First-principles data

| Formula | Space group | Method | Energy of formation [eV/atom] |
|---|---|---|---|
| LaRu2Cd2B | P4/mmm | DFT (LDA) | -0.13 |